Calculated properties

beta-Si3N4 (0001) with 6.0 OH and 6.0 NH groups per nm², tetraisopropoxohafnium adsorbed, in-plane cell area 1.50 nm²; transition-state theory on HSE06-D3(BJ)//r2SCAN+rVV10 (remark: not checked against measurements; the slab has a lower form); molecular desorption activation energy from the local Arrhenius slope at 250 °C 1.58 eV; 150 °C rate constant for desorption as the intact molecule, as log10(k/s⁻¹) 2.9; 250 °C rate constant for desorption as the intact molecule, as log10(k/s⁻¹) 6.5; 350 °C rate constant for desorption as the intact molecule, as log10(k/s⁻¹) 8.9; 450 °C rate constant for desorption as the intact molecule, as log10(k/s⁻¹) 10.6
hydroxylated m-ZrO2(-111) with 4.5 bridging OH/nm², reaction Mo(C6H6)2 → Mo(C6H6)* + C6H6, in-plane cell area 1.33 nm²; ωB97M-V//r2SCAN+rVV10 (remark: not checked against measurements; a structure isn't fully relaxed); reaction energy between isolated reactants and isolated products -0.06 eV
aqueous conversion of [Zr(C3H3O4)(OH)(H2O)5]²⁺ (dodecahedral, singlet, ligand bound by 2 carboxyl O, protonated at carboxyl O) to [Zr(C3H3O4)(OH)(H2O)4]²⁺ (pentagonal bipyramidal, singlet, ligand bound by 2 carboxyl O, protonated at carboxyl O), balanced by liquid water; ligand, in any protonation state: malonate; r2SCAN-D4/SMD//B3LYP-D4 with no outer waters (remark: not checked against measurements); standard Gibbs energy change (ΔG°, 25 °C) -2.1 kJ mol⁻¹
Si, Cr interstitial defect (Cr_i), defect charge +1, electron spin 5/2, local symmetry close to Td; PBEsol on HSE06 geometries; total spin population on the Cr atoms 3.28 electrons; total spin population on the Si atoms 1.72 electrons
alpha-Al2O3 (R-3c), W interstitial defect (W_i), energetically preferred configuration in each charge state; HSE06 (remark: the supercell may bias an open shell's anisotropy; not checked against measurements); change in defect formation energy at -1.5% volumetric strain under hydrostatic deformation, charge state +2, Fermi level at the VBM 517 meV; change in defect formation energy at +1.5% volumetric strain under hydrostatic deformation, charge state +2, Fermi level at the VBM -506 meV; change in defect formation energy at -2% biaxial strain in the (001) plane for charge state +2, with the Fermi level at the VBM 1105 meV; change in defect formation energy at +2% biaxial strain in the (001) plane for charge state +2, with the Fermi level at the VBM -624 meV; formation energy at -1% strain under [100] uniaxial stress relative to the unstrained crystal, charge state +2, energetically most favourable orientation, Fermi level at the valence band maximum 190 meV; formation energy at +1% strain under [100] uniaxial stress relative to the unstrained crystal, charge state +2, energetically most favourable orientation, Fermi level at the valence band maximum -117 meV
gas-phase dissociative electron attachment e⁻ + Ge(vinyl)4 → Ge(vinyl)3 + C2H3⁻; B2GP-PLYP-D3(BJ)//ωB97X-D3(BJ) (remark: not checked against measurements); Eth (thermochemical, 0 K) 3.10 eV
amorphous InGaZnO4 (cooled at 270 K/ps), O atom (bonded to 1 In and 2 Ga; 3.02 Å from the defect) at interstitial H (charge -1; as H on metal; nearest metals Zn at 1.7 Å, In at 1.9 Å, Ga at 2.9 Å, In at 3.1 Å and Ga at 3.5 Å); r2SCAN (remark: not checked against measurements; a learned potential made the glass; usually not the lowest form at this charge; includes a lasting rearrangement of the glass; without the cell's charged background, about 0.2 eV higher per unit of positive charge; with the core hole its sign may differ); initial-state O 1s core-level shift (CLS) from the mean O binding energy in the defect-free film 0.43 eV; initial-state ΔBE(O 1s) vs. the same atom without the defect -0.28 eV
bare Cu(111), reaction HfCp(NMe2)3 → Hf(C5H5)(NMe2)2* + NMe2* (HfCp(NMe2)3 = (cyclopentadienyl)tris(dimethylamido)hafnium) at a full inhibitor layer of benzotriazole (bound by benzotriazole → C6H4N3* + ½ H2; 4.7 per nm²), 1.48 nm² cell, gas at 10 Pa; transition-state theory on optB88-vdW//r2SCAN+rVV10 (remark: not checked against measurements; a surface atom is drawn up, over an unknown barrier; from a constrained structure, not a true saddle; the final products' energy is unknown; with estimated vibrations); common logarithm of the net per-site reaction rate in s⁻¹ at 150 °C, competition from other reactions ignored -37.7; common logarithm of the net per-site reaction rate in s⁻¹ at 250 °C, competition from other reactions ignored -31.6; common logarithm of the net per-site reaction rate in s⁻¹ at 350 °C, competition from other reactions ignored -27.4
AlN, C-for-Al substitution (CAl); G0W0@r2SCAN + r2SCAN relaxation energies (remark: the host's gap may be too narrow; not converged with the cell's size; not checked against measurements); acceptor ionization energy (0/1-) 4.38 eV
dissociation of SiCl3OC(CH3)(CHC(CH3)(O))* into acac* and SiCl3* on Si-terminated IrSi(011) (b < a < c setting), acac: acetylacetonate; optB88-vdW//rev-vdW-DF2 (remark: not checked against measurements; a lower, chelated state may have been missed); surface reaction energy ΔE, each adsorbate in its own cell -0.48 eV
alpha-Ga2O3 (R-3c), vacancy on O's site, neutral, 1e20 defects/cm³, 300 K, relaxation-time approximation; HSE06 (partly with r2SCAN force constants) + T-matrix and Boltzmann transport (remark: the same calculation in r2SCAN missed its lab check; may not be converged in the phonon mesh; the change in the bonds probably reaches beyond the atoms calculated; a lower structure may have been missed; this charge state may not be the stable one); 50% accumulation frequency of the lattice thermal conductivity 2.6 THz; Λph at 50% cumulative κph 47 nm
Cu2O (Pn-3m), Ru interstitial defect (Ru_i); r2SCAN; Ru–O nearest-neighbour bond length for charge -1 2.05 Å
methylated amorphous SiO2 (a model of SiOCH), with 2.8 Si-CH3 and 1.4 OH per nm², inhibitor layer of 1,2,4-triazole (bound by triazole + OH* → C2H2N3* + H2O), 1.45 nm² cell; HSE06-D3(BJ)//r2SCAN+rVV10 (remark: r2SCAN+rVV10 missed its lab check on layers' densities and losses; another form might fill its gaps; one patch of a glass that a learned potential made; the slab may have a lower form; this layer may not form); differential reaction energy per molecule between coverages of 0 and 0.7 nm⁻² 0.29 eV; differential reaction energy per molecule between coverages of 0.7 and 1.4 nm⁻² 1.58 eV
tetragonal BaTiO3 (P4mm), Na on Ba's site, with the pure elements as reservoirs; r2SCAN with HSE06 band edges (remark: the perfect host is probably unstable at 0 K; not checked against measurements); energy of defect formation with the Fermi level at the gap centre 3.85 eV; energetically most favorable charge state, Fermi level halfway between VBM and CBM -1 e
gas-phase dissociation Rh(PMe3)⁺ → Rh⁺ + PMe3; ωB97M-V//ωB97X-D3(BJ) (remark: not checked against measurements; unsure, as CCSD(T) disagrees; an atom's spin-orbit lowering may be too small); D(0 K) 3.24 eV
slab model of the orthorhombic Pca21 HfO2 (111) surface (free-standing, 5 cation layers), polar axis along c, 1×2 cell, F⁻ adsorption on the positive face and F-for-O substitution on the negative face, 1 of each per 90 Å² cell; r2SCAN+rVV10 (remark: not checked against measurements); mean bond length of F bound to 1 cation (at the polarization's positive face) 1.93 Å; mean Bader charge of F bound to 1 cation (at the polarization's positive face) -0.72 e; mean d(M–O_2c) at the P⁺ surface 2.02 Å; average q_Bader of O bound to 2 cations (P+ face) -1.28 e; mean d(M–O_3c) at the P⁺ surface 2.15 Å; average q_Bader of O bound to 3 cations (P+ face) -1.34 e
Al3Sc (Pm-3m), free-standing 3.06 nm thick (100) film, 15 atomic layers, both faces Al-terminated, 300 K, current along [010]; r2SCAN (remark: not checked against measurements); G_ball/W 20.8 G₀/nm; specific ballistic conductance Gb/A 0.525 ×10¹⁵ S/m²; bulk-normalized ballistic conductance per area 0.904; conductivity normalised by its bulk value at the same constant τ 0.871
H_i near the a-HfO2/a-Al2O3 interface, 4.5 Å from interface 2 in a-HfO2, bonded to 1 O for q = +1 and to 2 Hf for q = -1; HSE06 (remark: one site in one model; not converged with the cell's size; this method missed its lab check; includes rebonding); mass-weighted atomic displacement on charge capture or emission, ΔQ (+1/-1) 17.9 amu^½ Å
wurtzite GaN with Mg on 25% of the cation sites and Ta on 12.5% of the cation sites, stress-free, one quasi-random Ga30Mg12Ta6N48 cell, single domain; r2SCAN (remark: not checked against measurements); piezoelectric modulus e33 1.16 C/m²; piezoelectric modulus e31 -0.38 C/m²; piezoelectric modulus e15 -0.23 C/m²; e31,f -0.82 C/m²
gaseous PtI3⁺, triplet, rearranged, cation of: platinum triiodide; ωB97X-D3(BJ) (remark: a ground state's spin is unsure); harmonic wave number ν̃ of vibration 1 of 6 in order of increasing energy 32 cm⁻¹; harmonic wave number ν̃ of vibration 2 of 6 in order of increasing energy 40 cm⁻¹; harmonic wave number ν̃ of vibration 3 of 6 in order of increasing energy 107 cm⁻¹; harmonic wave number ν̃ of vibration 4 of 6 in order of increasing energy 171 cm⁻¹; harmonic wave number ν̃ of vibration 5 of 6 in order of increasing energy 216 cm⁻¹; harmonic wave number ν̃ of vibration 6 of 6 in order of increasing energy 253 cm⁻¹
a single Mo adatom on Mo(110) with Al in a quarter of its top layer; PBEsol (remark: not checked against measurements; the added element's arrangement is assumed); Ed (hopping, easiest direction) 1.379 eV
an extra Al atom in amorphous HfO2, charge +3, mean over cells; HSE06 on r2SCAN geometries (remark: not checked against measurements; a learned potential made the glass; may be too low, as a lower state was found; a lower path may be missing); migration barrier over 10 Å from the lowest-energy site 3.81 eV
gas-phase ion-pair dissociation e⁻ + SnCl3(NCO) → SnCl2(NCO)⁺ + Cl⁻ + e⁻; B2GP-PLYP-D3(BJ)//ωB97X-D3(BJ) (remark: not checked against measurements); Eth (thermochemical, 0 K) 8.64 eV
gaseous Ru(O2CH), name: (formato)ruthenium; PBE0-D3(BJ)//ωB97X-D3(BJ) (remark: not checked against measurements); vertical ionization energy 8.16 eV; AIE 7.78 eV; AEA 1.08 eV